DFT results

formula; symmetry; case; method; V/N [Å³/atom]
TiBiSc2O6; R3; -; PBEsol; 12.3
trigonal Sc2Ge2Te5; P-3m1; +1% biaxial strain in the (11-20) plane; r2SCAN+rVV10; 29.1